Compound & System & Method & Remark & Result \\
\hline
methylated amorphous SiO2 with 2.8 Si-CH3/nm² and 1.4 OH/nm² (model of SiOCH) & reaction O-H* + Ru(EtCp)2 → O-Ru(EtCp)* + EtCpH (Ru(EtCp)2 = bis(ethylcyclopentadienyl)ruthenium) at a full inhibitor layer of 1,3-dimethylimidazol-2-ylidene (bound by IMe + H* → C5H9N2*; 0.7 per nm²), 1.45 nm² cell & r2SCAN+rVV10 & one patch of a glass that a learned potential made; the slab may have a lower form & Bader net atomic charge of the reacting O at the saddle point -1.44 e; Bader net atomic charge of the reacting H at the saddle point 0.42 e; Bader net atomic charge of the reacting Ru at the saddle point 0.79 e; Bader net atomic charge of the reacting C at the saddle point -0.18 e \\
α-Al2O3(0001), hydroxylated, 15.3 bridging OH groups/nm² & reaction O-H* + O-AlEt2* → (O)2AlEt* + C2H6 (later ligand exchange; following O-H* + AlEt3 → O-AlEt2* + C2H6; the grafted Al is bonded to one O and one OH of the surface), 1.37 nm² cell & r2SCAN+rVV10 & - & Bader net atomic charge on the reacting O atom, transition state -1.57 e; Bader net atomic charge on the reacting H atom, transition state 0.41 e; Bader net atomic charge on the reacting Al atom, transition state 2.50 e; Bader net atomic charge on the reacting C atom, transition state -0.52 e \\